{"compound": "BrNbO₂", "space_group": "Pnma", "method": "HSE", "computed least direct gap [eV]": 2.83, "computed band gap with spin-orbit coupling [eV]": 2.70}